AcVO4 [P21/c]
functional: r2SCAN
lattice thermal conductivity along a at 600 K by the Boltzmann equation in r2SCAN: 1.26 W/(m K)
lattice thermal conductivity along b at 600 K by the Boltzmann equation in r2SCAN: 1.14 W/(m K)
lattice thermal conductivity along c at 600 K by the Boltzmann equation in r2SCAN: 1.21 W/(m K)
free path beyond which half of the heat is carried at 600 K by the Boltzmann equation in r2SCAN: 5.6 nm
mean lattice thermal conductivity with one isotope of each element at 600 K by the Boltzmann equation in r2SCAN: 1.20 W/(m K)
share of the heat-carrying phonons' scattering that is by four-phonon collisions at 600 K by the Boltzmann equation in r2SCAN: 17.0 %